Simulation summary

compound; symmetry; system; method; specific surface energy [J m⁻²]
AlCr2Fe; F-43m; (110) surface plane, film 6.0 angstroms in thickness; SevenNet-0 (machine-learned potential); 2.28
Ir8Pd; I4/mmm; (100) surface plane, film 8.1 angstroms in thickness; PET-MAD-S 1.6 (machine-learned potential); 2.96